Computed values

Compound; Functional; q(Ir) (Hirshfeld, product) [e]
IrCl3 + H2O → IrH(OH)Cl3 (gas phase, oxidative addition); ωB97X-D3(BJ); 0.43